Task: estimate the HISS result for the (100) face of MgC$_{2}$ (space group P4$_{2}$/mnm) (thickness t = 7.8 Å).
Answer: theoretical direct gap E$_{g}$,dir 4.810 eV

Task: estimate the DFT (PBEsol) result for Sr2PdO3 (space group Immm).
Answer: theoretical direct gap E$_{g}$,dir 0.531 eV